Calculations on the gas-phase dissociative ionization e⁻ + SiEt(NMe2)3 → SiEt(NMe2)2 + NMe2⁺ + 2 e⁻ with B2GP-PLYP-D3(BJ)//ωB97X-D3(BJ) (remark: not checked against measurements; a ground state's spin is unsure; the ion is taken intact, though it has a lower isomer) yield a 0 K thermochemical limit for the reaction of 12.95 eV.

Calculations on the gas-phase ion-pair formation e⁻ + HfCp2(NH2)2 → HfCp(NH2)2⁺ + Cp⁻ + e⁻ with B2GP-PLYP-D3(BJ)//ωB97X-D3(BJ) (remark: not checked against measurements) yield a 0 K thermochemical limit for the reaction of 7.81 eV.

With ωB97M-V//ωB97X-D3(BJ), we obtain for the gas-phase dissociative ionization e⁻ + InMeI2 → InMeI⁺ + I + 2 e⁻ (remark: not checked against measurements) a 0 K thermochemical limit for the reaction of 9.44 eV.

With r2SCAN-D4//ωB97X-D3(BJ), we obtain for the gas-phase reaction e + SnH$_{3}$(OH) → SnH$_{2}$(OH) + H⁺ + 2e (remark: not checked against measurements) a 0 K thermochemical limit for the reaction of 16.61 eV.

Calculations on the gas-phase dissociative electron attachment e⁻ + Sb(vinyl) → Sb⁻ + C2H3 with B2GP-PLYP-D3(BJ)//ωB97X-D3(BJ) (remark: not checked against measurements) yield a 0 K thermochemical limit for the reaction of 1.51 eV.

With r2SCAN-D4//ωB97X-D3(BJ), we obtain for the gas-phase dissociative ionization e⁻ + HNMe2 → NMe2⁺ + H + 2 e⁻ (parent molecule: dimethylamine) (remark: a ground state's spin is unsure; the ion is taken intact, though it has a lower isomer) a 0 K thermochemical limit for the reaction of 12.30 eV.

With ωB97M-V//ωB97X-D3(BJ), we obtain for the gas-phase dissociative ionization e⁻ + AlH2(OSiMe3) → AlH2⁺ + OSiMe3 + 2 e⁻ (remark: not checked against measurements) a 0 K thermochemical limit for the reaction of 12.79 eV.

With ωB97M-V//ωB97X-D3(BJ), we obtain for the gas-phase dissociative electron attachment e⁻ + GaH2(NEtMe) → GaH(NEtMe)⁻ + H (remark: not checked against measurements) a 0 K thermochemical limit for the reaction of 2.11 eV.

With B2GP-PLYP-D3(BJ)//ωB97X-D3(BJ), we obtain for dissociative electron capture by gaseous MoOBr$_{3}$ to give MoBr$_{3}$ + O⁻ (remark: not checked against measurements) a 0 K thermochemical limit for the reaction of 5.06 eV.

Calculations on the gas-phase dissociative ionization e⁻ + SnCl3(OPh) → SnCl3⁺ + OPh + 2 e⁻ with r2SCAN-D4//ωB97X-D3(BJ) (remark: not checked against measurements) yield a 0 K thermochemical limit for the reaction of 10.88 eV.

Calculations on the gas-phase ion-pair formation e⁻ + FeCpCl(CO)2 → FeCp(CO)2⁺ + Cl⁻ + e⁻ with B2GP-PLYP-D3(BJ)//ωB97X-D3(BJ) (remark: not checked against measurements) yield a 0 K thermochemical limit for the reaction of 6.78 eV.

Calculations on the gas-phase dissociative electron attachment e⁻ + Ni(MeCp)(allyl) → Ni(MeCp)⁻ + allyl with ωB97M-V//ωB97X-D3(BJ) (remark: not checked against measurements; a ground state's spin is unsure) yield a 0 K thermochemical limit for the reaction of 2.29 eV.

Calculations on the gas-phase dissociative electron attachment e⁻ + SbH2(OMe) → SbH2⁻ + OCH3 with r2SCAN-D4//ωB97X-D3(BJ) (remark: not checked against measurements) yield a 0 K thermochemical limit for the reaction of 1.23 eV.

Calculations on the gas-phase dissociative ionization e⁻ + MoCp2(NH2) → MoCp2 + NH2⁺ + 2 e⁻ with B2GP-PLYP-D3(BJ)//ωB97X-D3(BJ) (remark: not checked against measurements) yield a 0 K thermochemical limit for the reaction of 13.54 eV.

With PBE0-D3(BJ)//ωB97X-D3(BJ), we obtain for the dipolar dissociation (DD) channel e⁻ + C$_{2}$F$_{5}$I → I⁻ + [C$_{2}$F$_{5}$]⁺ + e⁻ (gas phase) (parent molecule: pentafluoroiodoethane) (remark: not checked against measurements) a 0 K thermochemical limit for the reaction of 8.47 eV.

Calculations on dissociative electron capture by gaseous TeBr$_{4}$ to give TeBr$_{3}$ + Br⁻ with PBE0-D3(BJ)//ωB97X-D3(BJ) (remark: not checked against measurements) yield a 0 K thermochemical limit for the reaction of -1.42 eV.

Calculations on the gas-phase dissociative electron attachment e⁻ + ZnEt(NEtMe) → Zn(NEtMe)⁻ + C2H5 with ωB97M-V//ωB97X-D3(BJ) (remark: not checked against measurements) yield a 0 K thermochemical limit for the reaction of 1.63 eV.

With r2SCAN-D4//ωB97X-D3(BJ), we obtain for dissociative electron capture by gaseous LaCl$_{3}$ to give LaCl$_{2}$ + Cl⁻ (remark: not checked against measurements) a 0 K thermochemical limit for the reaction of 1.69 eV.

Calculations on the gas-phase ion-pair formation e⁻ + Rh(allyl) → Rh⁺ + allyl⁻ + e⁻ with ωB97M-V//ωB97X-D3(BJ) (remark: not checked against measurements; unsure, as CCSD(T) disagrees; an atom's spin-orbit lowering may be too small) yield a 0 K thermochemical limit for the reaction of 9.67 eV.

Calculations on the dipolar dissociation (DD) channel e⁻ + IrOBr → Br⁻ + [IrO]⁺ + e⁻ (gas phase) with PBE0-D3(BJ)//ωB97X-D3(BJ) (remark: not checked against measurements) yield a 0 K thermochemical limit for the reaction of 9.44 eV.

Calculations on the gas-phase ion-pair formation e⁻ + CBrI2 → CI2⁺ + Br⁻ + e⁻ with CCSD(T)//ωB97X-D3(BJ) (remark: not checked against measurements) yield a 0 K thermochemical limit for the reaction of 7.25 eV.

With ωB97M-V//ωB97X-D3(BJ), we obtain for the gas-phase dissociative ionization e⁻ + SbH2(iPr) → SbH(iPr)⁺ (rearranged) + H + 2 e⁻ (remark: not checked against measurements) a 0 K thermochemical limit for the reaction of 10.38 eV.

Calculations on the gas-phase ion-pair formation e⁻ + SnMe2Br2 → SnMe2Br⁺ + Br⁻ + e⁻ with CCSD(T)//ωB97X-D3(BJ) (remark: not checked against measurements) yield a 0 K thermochemical limit for the reaction of 7.14 eV.

Calculations on ion-pair dissociation of gaseous TaH into Ta⁺ and H⁻ by electron impact with r2SCAN-D4//ωB97X-D3(BJ) (remark: not checked against measurements; includes a large, rough spin-orbit shift; a ground state's spin is unsure; an atom's spin-orbit lowering may be too small) yield a 0 K thermochemical limit for the reaction of 9.19 eV.